DFT results

1. the reaction Ir(EtCp)(cod)* → Ir(cyclo[C(CHCH3)CHCHCHCH])(cod)* + H* on Ir(211) precovered with 7.7 CO per nm², 1.82 nm² cell, cod: 1,5-cyclooctadiene: RPBE//rev-vdW-DF2 (remark: the reactant is unbound in this method, so this means little) forward barrier Ea,fwd, referenced to the adsorbed reactant 1.16 eV
2. the reaction Mo(NH2)(CO)4* → Mo(CO)4* + NH2* on Mo/N-terminated β-Mo2N(001): rev-vdW-DF2 (remark: this method missed its lab check; a ligand is bound by another atom than usual) forward barrier Ea,fwd, referenced to the adsorbed reactant 0.82 eV
3. reaction Ni(dmap)2* → Ni(CH3N(CH3)CH2C(CH3)O)(dmap)* + H* on Al/Ni-terminated NiAl(110) precovered with 4.9 C2H5 per nm², 1.64 nm² cell, dmap: 1-dimethylamino-2-propoxide: rev-vdW-DF2 (remark: this method missed its lab check on clean surfaces' barriers; the barrier may be too high, as the path starts above the reactants' lowest state) forward barrier Ea,fwd, referenced to the adsorbed reactant 1.20 eV, ETS − E(gas-phase reactant) 0.41 eV
4. breakdown of AlH(CH3)2Cl already adsorbed on Al/Ru-terminated RuAl(110) into AlH(CH3)Cl* and CH3*: RPBE//rev-vdW-DF2 (remark: only an estimate, as no saddle converged; further bonds break past the saddle) forward barrier Ea,fwd, referenced to the adsorbed reactant 0.08 eV